DFT results

CsSnP (space group No. 186) by an independent-particle absorption spectrum (r2SCAN, shifted to HSE06's gap) → photon energy at which absorption reaches 1 per μm 1.46 eV, electronic permittivity by independent particles 8.59, calculated height of the onset of absorption above the band gap 0.44 eV